Calculated properties

| compound | case | method | remark | result |
|---|---|---|---|---|
| Ca at the Cu(111)/TiN(111) coincidence interface with N-terminated TiN | one solute atom per 0.66 nm², matched at 4:3 surface cells, rotated by 30°, TiN strained by -2.4% and -2.4% | RPBE | not checked against measurements; an idealized interface, with no sites tried inside the TiN; may depend strongly on the coverage; the two sides sheared, so it depends on the coverage | segregation energy from a substitutional site in bulk Cu (negative if bound) (most stable site) -2.02 eV |
| zirconium impurity at the asymmetric Σ9 CSL boundary on (111)/(-1-15), tilted about [1-10], in fcc Cu | one solute atom per 1.00 nm² | DFT-r2SCAN | this method missed its lab check | segregation energy from a substitutional site in bulk Cu (negative if bound) (most stable site) -0.81 eV |
| Ge at the coincidence heterointerface formed by Ta-terminated trigonal Ta2N(0001) and Cu(111) | substituting on the most open Cu site, one solute atom per 0.72 nm², matched at 13:9 surface cells, rotated by 13.9°, Ta2N strained by -1.2% and -1.2% | DFT-r2SCAN | not checked against measurements; an idealized interface, with no sites tried inside the Ta2N | segregation energy from a substitutional site in bulk Cu (negative if bound) -0.24 eV |
| Rh at the coincidence interface of Cu(111) with bcc Ta(110) | one solute atom per 0.78 nm², matched at 14:10 surface cells, rotated by 10.2°, Ta strained by 3.1% and -2.7% | DFT-r2SCAN | not checked against measurements; an idealized interface, with no sites tried inside the Ta | segregation energy from a substitutional site in bulk Cu (negative if bound) (most stable site) -0.86 eV |